DFT results

MS-PBEl gives Ga3PBi2 (P4/mmm) (on the lattice of In3PBi2) a DOS within ~0.2 eV of EF of 0.496 states/eV per atom. GGA-PBEsol gives monoclinic Ni4SiGe3 (Pm, #6) (ε_biax = +3% in the (010) plane) a DOS within ~0.2 eV of EF of 0.305 states/eV per atom and a mean in-plane stress σ∥ (positive = tensile) of 2.848 GPa. DFT-LDA gives TiSe (Pnma) a DOS within ~0.2 eV of EF of 0.538 states/eV per atom. vdW-DF2 gives tetragonal RuFe3Zn4 (P4/mmm, #123) a DOS within ~0.2 eV of EF of 0.831 states/eV per atom, an electron spin polarization in an energy window around EF of -59.12 % and a maximum site-projected spin moment of 2.466 μB. r²SCAN predicts that tetragonal Ni3Co4Ga (P4/mmm, #123) has a DOS within ~0.2 eV of EF of 0.909 states/eV per atom, an electron spin polarization in an energy window around EF of -63.36 % and a maximum site-projected spin moment of 1.897 μB. WC gives tetragonal Sc2ZnSb4 (P-4m2, #115) a DOS within ~0.2 eV of EF of 0.343 states/eV per atom. GGA-PBEsol gives SrCuMnGe2 (I-4m2) (+2% uniaxial strain along [001]) a DOS within ~0.2 eV of EF of 0.540 states/eV per atom, an electron spin polarization in an energy window around EF of -4.09 %, a maximum site-projected spin moment of 3.164 μB, a magnetocrystalline anisotropy energy E_MCA (positive favors an easy axis) of -0.010 meV/atom, a uniaxial magnetocrystalline anisotropy constant Ku (positive for easy axis) of -0.086 MJ/m³ and an element-resolved orbital moment for the most magnetic element of 0.013 μB. DFT-LDA predicts that trigonal Ti5Cu3Ga2 (P3m1, #156) has a DOS within ~0.2 eV of EF of 0.833 states/eV per atom and a maximum site-projected spin moment of 0.001 μB.